According to vdW-DF-cx, NiO3Zr in R-3, #148 has a calculated E_gap of 1.23 eV.